Simulation summary

We ran BEEF-vdW on a (010) thin film of PbO2 (about 15 Å thick, with S for the outermost O) and found that its WF is 6.36 eV.
We ran DFT-PBEsol on the (110) facet of tetragonal FeCo5Al4 in P4/mmm (6.0 Å film) and found that its WF is 4.93 eV.
When the (010) facet of orthorhombic NiCu5 in Amm2 (6.3 Å film) is calculated with DFT-PBEsol, the WF is 4.56 eV.
We ran DFT-r2SCAN on the (100) facet of tetragonal BaZnBiSb in I4/mmm (6.8 Å film) and found that its WF is 3.80 eV.
When the (100) facet of tetragonal AgCu4 in P4/nmm (10.8 Å film) is calculated with HSE12s, the WF is 4.18 eV.
We ran DFT-PBEsol on the (100) facet of tetragonal V3Ru4Ni in I4/mmm (4.2 Å film) and found that its WF is 4.84 eV.
We ran DFT-r2SCAN on the (101) surface of MoPt in P4/mmm (11.3 Å film) and found that its WF is 5.05 eV.
We ran DFT-HSE06 on the (100) facet of tetragonal W6Mo in I4/mmm (4.7 Å film) (remark: doubtful: the cells may differ in a second way, such as a distortion that only some of them made, so their differences needn't come from the stated change) and found that its WF is 4.02 eV.
When the (001) facet of FeB-type HfSi in Pnma (10.4 Å film) is calculated with DFT-r2SCAN, the WF is 4.07 eV.
When the (001) facet of orthorhombic CrB4 in Pnnm (8.5 Å film) is calculated with DFT-r2SCAN, the WF is 4.74 eV.
When the (110) facet of tetragonal WCo2Al in P4/mmm (3.8 Å film) is calculated with DFT (LDA), the WF is 4.82 eV.
When the (001) facet of tetragonal Fe4Pd4Ni in I4/mmm (7.2 Å film) is calculated with DFT-HSE06 (remark: doubtful: the run may have ended in a false, metastable or unconverged electronic or spin state), the WF is 4.14 eV.
When a (110) film of Pd3In2Sb (about 12 Å thick (on the ordered crystal's own axes), with Cd for the outermost In) is calculated with DFT-r2SCAN, the WF is 4.51 eV.
When the (001) facet of tetragonal Ag4SnSe5 in I4/m (5.5 Å film) is calculated with DFT-r2SCAN, the WF is 5.63 eV.
When a (100) thin film of Y5P4S (about 9 Å thick ({310} on the underlying cubic axes)) is calculated with DFT-r2SCAN, the WF is 3.37 eV.
We ran DFT-HSE06 on the (101) facet of tetragonal Co5GeSi4 in P4/m (9.7 Å film) and found that its WF is 4.68 eV.
We ran DFT-PBEsol on a (110) film of Cs2TcBr6 (about 11 Å thick (on the ordered crystal's own axes), with I for the outermost Br) and found that its WF is 5.24 eV.
When the (110) surface of TiCu2Al in Fm-3m (8.4 Å film) is calculated with DFT-r2SCAN, the WF is 4.62 eV.
When the (100) facet of tetragonal LaCuCoP2 in I-4m2 (7.9 Å film) is calculated with BLYP, the WF is 3.31 eV.
We ran vdW-DF2 on the (100) facet of orthorhombic Zr3SnN in Cmcm (6.9 Å film) and found that its WF is 3.79 eV.
When the (010) facet of orthorhombic Ag2SbTe2Se in Cmc21 (10.8 Å film) is calculated with DFT (LDA), the WF is 4.95 eV.
We ran DFT-HSE06 on the (110) facet of tetragonal Ir5CuAl4 in P4/mmm (4.2 Å film) and found that its WF is 4.95 eV.
When the (100) facet of tetragonal Sr8Ag in I4/mmm (13.7 Å film) is calculated with DFT-HSE06, the WF is 2.56 eV.
We ran optPBE-vdW on the (110) facet of monoclinic TiTa2Te4 in C2/m (6.9 Å film) and found that its WF is 4.58 eV.